Q: What does HSE06-D3(BJ)//r2SCAN+rVV10 give for the reaction N-H* + Sn(NMe2)4 → N-Sn(NMe2)3* + HNMe2 (first ligand exchange) on Si(100)-(2×1) fully terminated by H–Si–Si–NH<sub>2</sub> dimers, all oriented the same way along the row (slab area 1.18 nm² per cell) (remark: r2SCAN+rVV10 missed its lab check on barriers)?
A: The E<sub>act</sub> (adsorbed reactants → TS) is 0.53 eV, the E(TS) − E(separated reactants) is -0.35 eV, the transition-state energy relative to the adsorbed products is 0.47 eV and the overall energy barrier including desorption (largest rise from any state to a subsequent one) is 0.53 eV.

Task: estimate the rev-vdW-DF2 result for SiBrCH<sub>3</sub> adsorbed on the (131) surface of C54-phase TiSi<sub>2</sub> with mixed Si/Ti termination (lattice parameters a < b < c) (remark: this method missed its lab check; some starts fell apart, so it may be short-lived).
Answer: E<sub>f</sub> (vs. CH<sub>4</sub>(g), SiH<sub>4</sub>(g), HBr(g), H<sub>2</sub>(g)) -1.92 eV

Q: What does rev-vdW-DF2 give for an ordered monolayer of the alkyne C12H5F17 (R-C≡CH → RCC* + ½ H2, R = 1H,1H,2H,2H-perfluorodecyl) on Rh(111) (clean surface) (2.68 molecules/nm², 1 per cell) (remark: this kind of calculation missed its lab check)?
A: The film thickness from the topmost atom of the uncoated substrate to the topmost atom of the monolayer, ignoring hydrogen is 11.7 angstrom.

Q: What does DD-PBE0 on HSE06 geometries give for a pair made of Sr at the Zr position and a missing O atom in monoclinic ZrO<sub>2</sub> (charge -1, spin 1/2, on the O site with 3 Zr at a mean 2.09 Å, about C1 symmetry, nucleus: Zr with 6 O at 2.07 to 2.18 Å, with the most spin)?
A: The spin density integrated over the atom's Voronoi cell is 0.291 electrons.

Task: estimate the LAK on r2SCAN geometries result for an O atom (bonded to 1 In and 2 Ga; 3.33 Å from the defect) at an O vacancy with one H 2.6 Å away (charge -1; as H on metal; the missing O was bonded to 1 Ga and 3 Zn; the metals nearest to the vacant site are Ga at 1.5 Å, Zn at 1.7 Å, Zn at 1.8 Å, Zn at 3.0 Å and Ga at 3.3 Å) in amorphous InGaZnO_x (In/Ga/Zn molar ratio 1/3/2) (remark: such values missed their lab check; a learned potential made the glass; metals trap two of the electrons, and in HSE06 such forms are almost never as stable as charge +1).
Answer: ¹⁷O QCC (C_Q) 4.05 MHz

Q: What does r2SCAN+rVV10 give for the reaction Cl* → Cl(g) (desorption of a radical) at a surface Ga atom on otherwise clean GaAs(111)A-2×2 (a neighbouring As bears nothing, 1.66 nm² cell) (remark: not checked against measurements)?
A: The energy of desorption is 3.02 eV.

Q: What does HSE06 give for Rh on Zn's site in wurtzite ZnO [P63mc] (charge +2, spin 1/2, about Cs symmetry, nucleus: Zn with 4 O at 1.94 to 2.00 Å, 3.4 Å from the atom with the most spin, mean of 2 alike) (remark: the isotropic part lacks core polarization)?
A: The ⁶⁷Zn isotropic hyperfine interaction A<sub>iso</sub> is 3.03 MHz and the ⁶⁷Zn dipolar hyperfine coupling T (A∥ = a<sub>iso</sub> + 2T) is 1.35 MHz.

Task: estimate the LAK on r2SCAN geometries result for the F-43m AlP host with carbon incorporated at 1.56% of the phosphorus lattice positions (3.8×10²⁰ cm⁻³) (non-SOC calculation, ordered array of neutral impurities, host at its undoped r2SCAN lattice constants) (remark: not checked against measurements).
Answer: no. of itinerant holes per dopant atom 1

Task: estimate the ωB97X-D3(BJ) result for the transition state for the gas-phase protolysis reaction Ga(CH<sub>3</sub>)<sub>2</sub>I + HI → Ga(CH<sub>3</sub>)I<sub>2</sub> + CH<sub>4</sub> (via the spin-singlet route).
Answer: imaginary frequency ν‡ (absolute value) 957 cm^-1, Ga–H bond length (additional bond between the reactants) 1.90 angstrom, Ga-H Mayer bond order (extra bond between the reactants) 0.12 and net charge of the first reactant fragment from Hirshfeld population analysis 0.00 e

Q: What does r2SCAN molecular dynamics give for a primary P recoil in InP [No. 216] (PKA coordinated by 4 In, 144-atom supercell, 0 K, recoil direction [0.17 -1 0.01], 48° from the direction to a bonded neighbor, impact parameter 1.7 Å with the In atom 4.6 Å ahead, single trajectory, PKA energy 15.7 eV)?
A: The PKA displacement at t = 3.42 fs is 0.34 angstrom, the PKA displacement at t = 5.76 fs is 0.56 angstrom, the PKA displacement at t = 8.18 fs is 0.78 angstrom, the PKA displacement at t = 12.06 fs is 1.11 angstrom, the PKA displacement at t = 17.77 fs is 1.56 angstrom and the PKA displacement at t = 25.39 fs is 2.10 angstrom.

Q: What does rev-vdW-DF2 + harmonic transition-state theory give for phosphorus outdiffusion at the niobium (110) surface (1.6 P nm⁻², emergence from the most stable subsurface site (2.15–4.3 Å deep) to the most stable surface site) (remark: not checked against measurements)?
A: The log10 of the rate coefficient in 1/s at 200 °C is -2.7, the log10 of the rate coefficient in 1/s at 300 °C is 0.0 and the log10 of the rate coefficient in 1/s at 400 °C is 1.9.

Task: estimate the PBEsol ΔSCF on r2SCAN+rVV10 geometries result for a C atom (in C2H5; bonded to 3 H and C) of reacted AlEt3 (split into C4H10Al (on Ge) and C2H5 (on Ge)) on adsorbate-free Ge(100) with buckled Ge-Ge dimers in a p(2×2) arrangement (surface concentration Γ = 0.78 nm⁻²) (remark: its lab check passed, but had no case like this; other products may be lower).
Answer: BE(C 1s) relative to E<sub>vac</sub> of the surface prior to adsorption (single-line experimental calibration) 289.21 eV

Task: estimate the ωB97M-V/SMD//B3LYP-D4 result for the third transition state in the aqueous cleavage of the Si-N bond of Si(OH)3-NHSi(OH)3 (a cluster model of silicon nitride) by HO2⁻ (keeping its O-O bond) (3 further explicit waters, etchant at 1 mol/L, associative path; at this point: Si-N breaks).
Answer: bond order (Wiberg) of the Si–N linkage to the departing fragment 0.23, q<sub>IAO</sub>(central Si) 1.87 e and leaving-nitrogen IAO charge -1.00 e

Task: estimate the LAK on r2SCAN geometries result for an O atom (bonded to 1 In, 2 Ga and 1 Zn; to 1 In and 2 Ga without the defect; 2.42 Å from the defect) at an O vacancy holding two H (charge 0; as two H on metals; the missing O was bonded to 2 In and 1 Ga; nearest metals In at 1.8 Å, Ga at 2.0 Å, In at 2.9 Å, Zn at 3.1 Å and In at 3.3 Å) in amorphous InGaZnO_x (In/Ga/Zn molar ratio 3/1/1) (remark: such values missed their lab check; a learned potential made the glass; includes a lasting rearrangement of the glass).
Answer: ¹⁷O QCC (C_Q) 3.82 MHz

Q: What does harmonic transition-state theory on r2SCAN+rVV10//rev-vdW-DF2 give for the surface step SiH<sub>3</sub>N(CH<sub>3</sub>)<sub>2</sub>* → N(CH<sub>3</sub>)<sub>2</sub>* + SiH<sub>3</sub>* on Si-terminated tetragonal MoSi<sub>2</sub>(112) with a preadsorbed CO coverage of 8.1 nm⁻² (cell cross-section 1.24 nm^2) (remark: the same calculation in rev-vdW-DF2 missed its lab check on clean surfaces' barriers; the layer has a lower arrangement that the search missed; the surface itself rearranges; counts from the reactant's rearranged layer; the top may be too high, as its layer is in a higher form than the reactant's; may include a further rebuilding of the surface; may be too fast, as any rise to the separated fragments isn't counted)?
A: The log10 of the reactive uptake coefficient at 300 °C, excluding site blocking by the layer is -23.2.

Task: estimate the PBEsol result for the band of the rock of CH3 bonded to N (the 2nd highest in wavenumber of 3 such; one mode per cell) at the reacting site after the step SiMe3(NMe2) → SiMe3* + NMe2* on W(110) bearing 0.5 ML O at threefold hollow sites in a (2×1) arrangement (supercell cross-section 1.1 nm²) (remark: such values missed their lab check in r2SCAN+rVV10; the product may have lower forms).
Answer: harmonic frequency 1112 cm^-1

Task: estimate the RPBE at r2SCAN's lattice result for N on O's site next to Ti on In's site in bixbyite In2O3 [Ia-3] (charge 0, C1 symmetry, local vibrational mode: the 2nd highest of 3, mostly of atoms other than the defect's N, in a phonon gap) (remark: its lab check passed, but had no case like this; the structure may be metastable in r2SCAN).
Answer: harmonic vibrational frequency 274 cm^-1

Q: What does rev-vdW-DF2 give for atomic I adsorbed on Ru/Si-terminated CsCl-type RuSi(110) precovered with 6.2 CO per nm² (cell cross-section 0.97 nm^2)?
A: The nearest surface Ru distance from adsorbate I is 2.87 angstrom and the nearest surface Si distance from adsorbate I is 3.00 angstrom.

Task: estimate the rev-vdW-DF2 result for an ordered monolayer of the sulfonic acid C12H26O3S (R-SO3H → RSO3* + ½ H2, R = dodecyl) on Ag(111) (clean surface) (3.97 molecules/nm², 2 per cell).
Answer: number of tail bonds in the gauche conformation 0 per cell, average number of bonds between adsorbate and surface, N<sub>b</sub> 3 per molecule and mean d(O_mol–Ag_surf) 2.33 angstrom

Task: estimate the r2SCAN+rVV10 result for an N atom (in C8H20N2OTa; bonded to C and Ta; accepting an H bond from O) of the adsorbed product of the step O-Ta(NtBu)(NEt2)2* + H2O → O-Ta(NtBu)(NEt2)(OH)* + HNEt2 (earlier: Ta(NtBu)(NEt2)3 binds at O-H and loses NEt2 as HNEt2) on hydroxylated hexagonal La<sub>2</sub>O<sub>3</sub>(0001) surface at a coverage of 10.0 OH nm⁻² (surface concentration Γ = 0.83 nm⁻²) (remark: one of several forms of this termination; the surface is metastable, as it has a lower form; the product may have lower forms).
Answer: r(N-C) 1.44 angstrom, r(N-Ta) 1.82 angstrom, acceptor···H separation in the H bond accepted from O–H 2.03 angstrom and height z (z = 0 at the top heavy atom of the adsorbate-free surface) 2.3 angstrom

Q: What does r2SCAN give for a vacancy on the Ga site near the interface of SiO<sub>2</sub> and GaN (1-100) (interface 2, 4.3 Å into GaN, 4×N coordination) (remark: one site in one model; shallow levels aren't counted; the defect moves or rebonds away from this site)?
A: The q(E<sub>F</sub> = E<sub>VBM</sub>), GaN is 3 e and the lowest-energy charge state with the Fermi level at the GaN CBM is -3 e.

Task: estimate the RPBE//r2SCAN+rVV10 result for the reaction 1/2 O2(g) → O(surface) on initially clean NiSi(010) (Pnma setting, b the shortest axis) after adsorption of 14.2 O/nm² (1.13 nm^2 surface supercell) (remark: not checked against measurements; a rebuilt layer, which a real surface needn't reach; the starting surface has a lower form).
Answer: mean differential reaction energy over the range from zero to this coverage -3.47 eV and average reaction energy from 10.6 per nm² to this coverage -3.51 eV

Task: estimate the r2SCAN+rVV10 result for the band of the antisymmetric deformation of CH3 bonded to C (4 modes per cell) at the reacting site before the step ZnEt* → Zn* + Et* (earlier: ZnEt2 dissociates at its bond to Et) on bare (0001)-oriented Ru (supercell cross-section 1.0 nm²) (remark: such values missed their lab check in r2SCAN+rVV10).
Answer: ω<sub>harm</sub> (intensity-weighted mean) 1465 cm^-1 and harmonic frequency ω of the deuterated analog (D for H) 1057 cm^-1

Q: What does r2SCAN give for amorphous Ni<sub>50</sub>Ta<sub>50</sub> with one Ni atom replaced by Au (averaged over sites) (remark: not checked against measurements; a learned potential made the glass; only 2 sites gave a value; sites were chosen for an easy hop of the host's atom)?
A: The vacancy binding energy, E<sub>b</sub>, with a neighbouring Ni vacancy (positive if attractive) is 0.34 eV and the jump barrier into an adjacent nickel vacancy is 1.64 eV.